First-principles data

r2SCAN meta-GGA run on orthorhombic CsCaHfF7 in Cmcm finished: average volume per atom = 16.8 Å³ per atom
r2SCAN+rVV10 run on cubic Zr2ReCu in Fm-3m finished: average volume per atom = 17.5 Å³ per atom
r2SCAN meta-GGA run on triclinic dysprosium borate in P-1 finished: average volume per atom = 10.1 Å³ per atom
r2SCAN meta-GGA run on tetragonal HeTi8Mo4Al4 in I4/mmm, spin-unpolarized finished: average volume per atom = 15.6 Å³ per atom